DFT results

[DFT-HSE06] Be1 Cd1 O2 (P-4m2): calculated minimum direct energy gap = 2.468 eV, energy relative to the Pmn21 phase = 93.77 meV atom⁻¹
[LAK] Ge1 La1 Se1 Y1 (R3m): electronic DOS in a window of about ±0.2 eV centered on the Fermi energy = 0.151 states/eV per atom, average band velocity magnitude at EF = 3.846 10⁵ m/s
[DFT-HSE06] Cd5 Mg1 (P-62m): ΔEf = -0.05 eV per atom
[PBEsol+U] Au3 Nb1 Se1 Te3 (R3m) (remark: doubtful): one-third of the trace of the high-frequency dielectric tensor = 10.24, n_avg (long-wavelength limit, mean over directions) = 3.200
[HSE12] CaZrCo2 (P4/mmm): degree of spin polarisation around EF = -2.27 %, largest atomic spin magnetic moment = 1.815 μ_B
[AK13] B2 Ge1 O6 Pb1 (R-3): one-third of the trace of the high-frequency dielectric tensor = 3.503, n_avg (long-wavelength limit, mean over directions) = 1.871, optical birefringence (extraordinary minus ordinary) = -0.082
[vdW-DF] As1 B1 K3 P1 (Cc): electron effective mass = 0.53 m0
[DFT-PBEsol] Sc2 Ti1 Zn1 (P4/mmm): C13 = 66.91 GPa, C33 = 112.5 GPa, C44 = 65.59 GPa, VRH Poisson's ratio = 0.272, isotropic aggregate VP = 5.558 km s⁻¹, transverse wave speed cT in a polycrystalline solid = 3.110 km s⁻¹
[DFT-PBEsol] Sc3 Sn2 Zr1 (P-4m2) (remark: without LO-TO splitting): ω_max(Γ) = 253 1/cm
[DFT-r2SCAN] Zr2CSn MAX phase (P63/mmc): ΔEf = -0.91 eV per atom
[DFT (LDA)] As2 Cs2 Hg1 Na2 (R-3m): mean atomic volume = 33.8 Å³/atom
[DFT-PBEsol] MgCu2SiS4 (I-42m), +1.5% biaxial strain in the (001) plane: energy relative to the unstrained structure = 2.409 meV atom⁻¹, mean biaxial stress (tension positive) = 1.400 GPa
[PBEsol+U] Ag1 S4 V1 Zn1 (I-4): orientationally averaged effective hole mass (harmonic average) = 1.110 m0
[DFT-r2SCAN] MoSi2-type Au2Al, +0.5% equibiaxial strain in (001): lattice strain perpendicular to the (001) planes = -0.598 %
[TM] B3 Ca4 La1 O10 (Cm), pressure: 10 GPa: calculated E_gap = 4.60 eV
[optB88-vdW] Cu1 Hf1 Pd1 Y1 (F-43m): ΔEf = -0.42 eV per atom
[DFT-PBEsol] CsNaCdSe2 (I-4m2): bulk modulus B = 22 GPa
[PET-OMAD-S (machine-learned potential)] ditantalum silicide (I4/mcm), -1.5% equibiaxial strain in (001): mean atomic volume = 15.6 Å³/atom
[DFT-HSE06] O1 Si1 Ti2 (R3m): electronic DOS in a window of about ±0.2 eV centered on the Fermi energy = 0.419 states/eV per atom, average band velocity magnitude at EF = 3.486 10⁵ m/s
[DFT-PBEsol] Al1 V1 (R-3m) (remark: without LO-TO splitting): ω_max(Γ) = 348 1/cm
[PET-OMat-S (machine-learned potential)] Au1 Cu1 N1 Ni2 (P4/mmm) (remark: without LO-TO splitting): ω_max(Γ) = 540 1/cm
[PBEsol+DMFT] NiAs-type NiTe (P63/mmc): calculated E_gap = 0.00 eV
[GW (G0W0 from HSE06)] Al2 Se1 Sn1 (I-42d), +1% equibiaxial strain in (110): calculated E_gap = 1.74 eV
[DFT-PBEsol] Br1 Na1 O6 Ra2 (Fm-3m), at the lattice parameters of NaRa2O6I (remark: without LO-TO splitting): ω_max(Γ) = 605 1/cm